Calculated properties

MoGd2O2 (I4/mmm, #139), +1% uniaxial strain along [001] by hybrid DFT (HSE06) → largest spin moment on one atom 6.865 μB